Computed values

Ba₄AsBr₅(100) slab in Immm, 4.9 Å slab
functional: MACE-MPA-0+D3(BJ) (machine-learned potential)
surface energy: 0.4 J/m²

Ni₂PdCo(100) slab in I4̄m2, 3.6 Å slab
functional: EAM (force field)
surface energy: 1.8 J/m²